Computed values

[MACE-MPA-0 (machine-learned potential)] Sn3GeSi2N8 in #6, +2.4% biaxial strain in the (001) plane: elastic strain energy = 10.27 meV atom⁻¹, average in-plane stress (tensile positive) = 4.874 GPa